PBEsol run on ordered In0.5Ga0.5Sb (P3m1, no. 156), -2% axial strain in the [11-20] direction finished: cell parameter a = 4.454 angstrom, c-axis lattice parameter = 7.377 angstrom, ρ = 5.685 g cm⁻³, avg. NN distance rNN = 2.689 angstrom, shortest bond length from Sb to its first coordination sphere = 2.655 angstrom, longest Sb–X distance (X = first-shell neighbor) = 2.820 angstrom
r2SCAN run on Cs3CuF5 (P4/mbm, no. 127), +3% axial strain in the [110] direction finished: cell parameter a = 7.915 angstrom, c-axis lattice parameter = 6.537 angstrom, ρ = 4.521 g cm⁻³, avg. NN distance rNN = 2.372 angstrom, shortest bond length from Cs to its first coordination sphere = 2.873 angstrom, longest Cs–X distance (X = first-shell neighbor) = 3.431 angstrom